{"formula": "three-coordinated Si defect (2 × Si, 1 × O neighbors) near the interface of Si(001) with HfSiO4", "case": "0.6 Å into the Si from interface 2, the lower (001) face of Si against HfSiO4, total charge 0, reaction: Si-Cl + H2O → Si-OH + HCl", "xc": "HSE", "remark": "one path at one site in one model; more than one step, with one saddle converged; not checked against measurements", "reverse barrier [eV]": 0.17}
{"formula": "non-crystalline InGaZnO4 carrying 6.9 OH per nm² of surface", "case": "Sn atom (in Br2HOSn; bonded to O and 2 Br, and to 3 O of the surface) of the adsorbed product of the step O-SnBr3* + H2O → O-SnBr2(OH)* + HBr (earlier: SnBr4 binds at O-H and loses Br as HBr), coverage 0.86 per nm²", "xc": "HSE06 ΔSCF on r2SCAN+rVV10 geometries", "remark": "its lab check passed, but had no case like this; one small patch, and a learned potential made the glass; the surface is metastable, as it has a lower form; its calibration, in a metal, may not carry over; the product may have lower forms", "core-level Sn 3d5/2 binding energy (from the vacuum level of the adsorbate-free surface, calibrated to one measured line) [eV]": 491.97}
{"formula": "amorphous oxide with a metal composition of In:Ga:Zn = 2:1:1", "case": "O atom (bonded to 2 In, 1 Ga and 1 Zn; 3.33 Å from the defect) at an O vacancy with one H 3.4 Å away (charge -1; as H on metal; the missing O was bonded to 3 In and 1 Zn; the metals nearest to the vacant site are Ga at 1.6 Å, In at 1.7 Å, In at 2.4 Å, Zn at 3.0 Å and In at 3.6 Å)", "xc": "r²SCAN", "remark": "such values missed their lab check; a learned potential made the glass; metals trap two of the electrons, and in HSE06 such forms are almost never as stable as charge +1", "quadrupole coupling C_Q of ¹⁷O [MHz]": 1.30, "field-gradient asymmetry η": 0.84}
{"formula": "unfunctionalized ZrN(100)", "case": "ordered monolayer of the thiol C12H26S (R-SH → RS* + ½ H2, R = dodecyl)", "xc": "rev-vdW-DF2", "remark": "this kind of calculation missed its lab check", "packing density with the lowest energy per molecule (out of 3.18, 3.82 and 4.77) [molecules/nm²]": 3.82}
{"formula": "reaction GeH3-H + HF2⁻ in water with NH4⁺, breaking the Ge-H bond", "case": "3 further explicit waters, etchant at 1 mol/L, its parts already together, direct path with no adduct", "xc": "ωB97M-V/C-PCM//B3LYP-D4", "remark": "this method missed its lab check; the change with temperature is unreliable; ωB97M-V's barriers for Ge and SiGe are far above those from measured etch rates", "log10 of the Eyring rate per bond in s⁻¹ (80 °C, 1 mol/L of preassociated etchant)": -7.5}
{"formula": "amorphous Ga-Zn oxide (Ga:Zn = 5:1)", "case": "O atom (of a hydroxyl; neighbours Ga at 1.90 Å (which has 3 O), Ga at 1.97 Å (5 O); H at 0.968 Å; 0.97 Å from the defect) at interstitial H (charge -1; as a hydroxyl; nearest metals Ga at 2.4 Å, Ga at 2.5 Å, Zn at 2.8 Å, Ga at 2.9 Å and Ga at 3.0 Å)", "xc": "r²SCAN", "remark": "such values missed their lab check; a learned potential made the glass; metals trap two of the electrons; includes a lasting rearrangement of the glass", "quadrupole coupling C_Q of ¹⁷O [MHz]": -6.51, "field-gradient asymmetry η": 0.76}
{"formula": "zb-AlN:Mg,V with Mg on 25% and V on 12.5% of cation sites", "case": "stress-free, one quasi-random Al30Mg12V6N48 cell", "xc": "r2SCAN+rVV10", "effective coordination number of N": 3.6, "mean bond length of N [Å]": 1.900}
{"formula": "bond-breaking step MoOF4* → MoF4* + oxygen adatom on molybdenum (110) with a preadsorbed CO density of 10.7 nm⁻²", "case": "1.12 nm² cell", "xc": "harmonic transition-state theory on optB88-vdW//rev-vdW-DF2", "remark": "the same calculation in rev-vdW-DF2 missed its lab check on clean surfaces' barriers; a ligand has nearly left the adsorbed molecule; the barrier may be far too high, as the path may not begin at the reactant's lowest pose; the saddle has no imaginary mode on a rigid slab; may be too fast, as any rise to the separated fragments isn't counted", "log10 of the forward rate constant in s⁻¹ (200 °C)": 5.6, "log10 of the forward rate constant in s⁻¹ (300 °C)": 6.8, "log10 of the forward rate constant in s⁻¹ (400 °C)": 7.7}
{"formula": "otherwise H-covered Ge(110)", "case": "reaction SnCl3* + H* → SnCl2* + HCl(g) (elimination from an adsorbed fragment; the group's Cl leaves with the other site's H) at two bonded surface atoms (Ge-SnCl3 and Ge-H), 1.36 nm² cell", "xc": "r2SCAN+rVV10", "remark": "the path's product lies well above the lowest", "zero-point correction to the reaction energy (to the separated products) [eV]": -0.07}
{"formula": "β-gallium oxide", "case": "Zn incorporated on the Ga sublattice complexed with a vacancy on the O sublattice, charge 0, spin 1/2, on the O site with 3 Ga at a mean 1.91 Å and the Ga site with 6 O at a mean 2.00 Å, about C1 symmetry, nucleus: Ga with 3 O at 1.84 to 1.88 Å, with the most spin", "xc": "DD-PBE0 on HSE06 geometries", "remark": "this charge is never the stable one", "quadrupole coupling eQVzz/h of ⁶⁹Ga [MHz]": 17.8, "net spin on the atom (in its Voronoi cell) [electrons]": 0.476}
{"formula": "reaction Zn(C2H5)2(g) + 1/2 [CoCl2]2(g) → Co(s) + ZnCl2(g) + C2H4(g) + C2H6(g)", "xc": "optB88-vdW//rev-vdW-DF2", "remark": "this method missed its lab check, putting depositions too far uphill", "electronic reaction energy [eV]": -2.09, "reaction free energy with each gas at 1 bar (200 °C) [eV]": -2.87, "reaction free energy with each gas at 1 bar (300 °C) [eV]": -3.02, "reaction free energy with each gas at 1 bar (400 °C) [eV]": -3.16}
{"formula": "diamond cubic silicon", "sg": "Fd-3m", "case": "C at a substitutional site complexed with Pt at a substitutional site, in its lowest form at each charge", "xc": "DD-r2SCAN", "lowest principal value of the elastic dipole (positive if it expands the crystal) (charge 0) [eV]": -23.3, "middle principal value of the elastic dipole (positive if it expands the crystal) (charge 0) [eV]": -23.3, "highest principal value of the elastic dipole (positive if it expands the crystal) (charge 0) [eV]": -4.7}
{"formula": "reaction Ir(CH2CHCHCH2)(Cp)* → Ir(cyclo[CCHCHCHCH])(CH2CHCHCH2)* + H* on Ir(111) precovered with 5.6 NH per nm²", "case": "1.61 nm² cell", "xc": "r2SCAN+rVV10//rev-vdW-DF2", "remark": "the same calculation in rev-vdW-DF2 missed its lab check on clean surfaces' barriers; the layer rearranges into a lower form than its reference; the layer has a lower arrangement that the search missed; counts from the reactant's rearranged layer; the top may be too high, as its layer is in a higher form than the reactant's; the search may have missed a lower arrangement of the layer", "activation barrier from the adsorbed reactant [eV]": 0.51}
{"formula": "rutile (titanium dioxide)", "case": "Tc incorporated on the Ti sublattice, net spin 1 μB at charge +2 and 2 μB at charge +1", "xc": "DD-r2SCAN", "remark": "depends on the cell's size; the host also self-traps holes; such values missed their lab check", "vertical emission energy if radiative (hole capture at charge +1) [eV]": 0.52, "vertical photoionization energy (hole release from charge +2) [eV]": 2.29}
{"formula": "gas-phase ligand-exchange reaction VCl4 + SiH(CH3)3 → VHCl3 + SiCl(CH3)3", "xc": "ωB97X-D3(BJ)", "V-H distance (new bond in the first product) [Å]": 1.58, "V-H Mayer bond order (new bond in the first product)": 0.96, "Hirshfeld charge on the V in the first product [e]": 0.35, "Si-Cl distance (new bond in the second product) [Å]": 2.08, "Si-Cl Mayer bond order (new bond in the second product)": 1.09, "Hirshfeld charge on the Si in the second product [e]": 0.39}
{"formula": "polar orthorhombic (Pca21) ZrO2 with Nd on 6.25% of the cation sites and compensating vacancies on 1.56% of the O sites", "case": "(111) film at -2% biaxial strain, one quasi-random Zr30Nd2O63 cell, uniform polarization reversal with the polar and spacer layers swapping roles", "xc": "GGA-PBEsol", "remark": "not checked against measurements", "switching barrier [meV per formula unit]": 32.4, "energy of the reversed state relative to the start, with the dopants left in place [meV per formula unit]": 26.4, "spontaneous polarization (half the charge switched along c) [μC/cm²]": 48.0}